First-principles data

Task: estimate the PET-MAD-S 1.6 (machine-learned potential) result for 6H-carborundum in P6<sub>3</sub>mc.
Answer: formation energy -0.34 eV per atom
When SiC (P63mc) is measured, the formation enthalpy is -65.2 kJ/mol (6H, 298 K).

Q: What does DFT (r2SCAN) give for HfZrTi<sub>2</sub>S<sub>8</sub> in C2/m?
A: The formation energy is -1.64 eV per atom.

Task: estimate the DFT (r2SCAN) result for Ti2V2Si3Ge in Pmmm.
Answer: formation energy -0.37 eV per atom

Q: What does PET-MAD-S 1.6 (machine-learned potential) give for a 2D sheet of ordered ReS₁.₅Se₀.₅ (remark: doubtful: the cells may differ in a second way, such as a distortion that only some of them made, so their differences needn't come from the stated change)?
A: The formation energy is -0.40 eV per atom.

Q: What does vdW-DF-cx give for WReS<sub>3</sub>Te in P3m1 (remark: doubtful: it includes the strain energy of another functional's geometry)?
A: The formation energy is -0.45 eV per atom.

Q: What does SCAN give for ordered In<sub>1.5</sub>Al<sub>0.5</sub>O<sub>3</sub> in R32 (remark: doubtful: it includes the strain energy of another functional's geometry)?
A: The formation energy is -2.19 eV per atom.

Q: What does r²SCAN+D3(BJ) give for a two-dimensional (2D) nanosheet of ordered GaSe<sub>0.5</sub>S<sub>0.5</sub>?
A: The formation energy is -0.70 eV per atom.

Task: estimate the PBE+D3(BJ) result for a two-dimensional (2D) nanosheet of gallium monosulfide.
Answer: formation energy -0.66 eV per atom

Task: estimate the DFT (r2SCAN) result for MoAg in Cmmm (remark: doubtful: it includes the strain energy of another functional's geometry).
Answer: formation energy 0.54 eV per atom

Task: estimate the DFT (PBEsol) result for AgBC in P63/mmc.
Answer: formation energy 0.35 eV per atom

Task: estimate the DFT (PBE) result for HfMo<sub>2</sub>CN<sub>2</sub> in P3m1 (remark: doubtful: it includes the strain energy of another functional's geometry).
Answer: formation energy -0.50 eV per atom

Task: estimate the TPSS result for Co<sub>2</sub>PtPd<sub>2</sub>Si<sub>5</sub> in P4mm (remark: doubtful: it includes the strain energy of another functional's geometry).
Answer: formation energy -0.34 eV per atom

Task: estimate the DFT (r2SCAN) result for ScCN in C2/m.
Answer: formation energy -0.72 eV per atom

Q: What does DFT (PBEsol) give for LaGeGa in I-4m2 (remark: doubtful: it includes the strain energy of another functional's geometry)?
A: The formation energy is -0.76 eV per atom.

Q: What does MS2 give for HfNbAs<sub>4</sub> in Cm (remark: doubtful: it includes the strain energy of another functional's geometry)?
A: The formation energy is -0.65 eV per atom.

Task: estimate the DFT (PBE) result for GaAl<sub>6</sub>As<sub>6</sub>Bi in R3m.
Answer: formation energy -0.36 eV per atom

Task: estimate the SevenNet-l3i5 (machine-learned potential) result for Pd3PtGe2Si2 in Pm.
Answer: formation energy -0.53 eV per atom

Q: What does optB88-vdW give for SnReTe<sub>4</sub> in P-6m2?
A: The formation energy is 0.20 eV per atom.

Task: estimate the PET-MAD-S 1.6 (machine-learned potential) result for NbWS<sub>4</sub> in P-6m2 (remark: doubtful: it includes the strain energy of another functional's geometry).
Answer: formation energy -1.07 eV per atom

Task: estimate the PET-OMAD-S (machine-learned potential) result for Sn<sub>2</sub>C<sub>5</sub>Si in R3m.
Answer: formation energy 1.04 eV per atom

Task: estimate the DFT (PBEsol) result for Pb<sub>2</sub>SnSe<sub>2</sub>Te in Imm2.
Answer: formation energy -0.43 eV per atom

Task: estimate the DFT (PBEsol) result for Cd<sub>2</sub>Zn<sub>3</sub>Se<sub>2</sub>Te<sub>3</sub> in R3m.
Answer: formation energy -0.36 eV per atom

Q: What does PBE+D3(BJ) give for LuScO<sub>2</sub>I<sub>2</sub> in P4mm?
A: The formation energy is -2.83 eV per atom.

Q: What does DFT (PBE) give for chalcopyrite ZnSnAs2 in I-42d?
A: The formation energy is -0.19 eV per atom.
Experimentally, it has a formation enthalpy of -58.6 kJ/mol, or -0.152 eV/atom.